GaN (#186), Al_Ga at an (a+c)-type threading mixed dislocation, slip vector 1/3⟨11-23⟩, slip plane (1-100), line sense [0001], minimum-energy core found, single defect in a cell 10.4 Å long along the line
functional: HSE06 on r2SCAN geometries
remark: not checked against measurements
most stable charge state (at the core, Fermi level at mid-gap): 0.00 e
most stable charge state (in the bulk, Fermi level at mid-gap): 0.00 e

a-InGaZnO4 functionalized with OH at 6.9 groups/nm², C atom (in C2H5Zn; bonded to 2 H, C and Zn) of the adsorbed product of the step O-H* + ZnEt2 → O-ZnEt* + C2H6, θ = 0.86 nm⁻²
functional: r2SCAN+rVV10
remark: one small patch, and a learned potential made the glass; the surface is metastable, as it has a lower form; the product may have lower forms
bond length C-H: 1.09 Å
bond length C-C: 1.53 Å
bond length C-Zn: 1.93 Å
height above the adsorbate-free surface's top heavy atom: 2.8 Å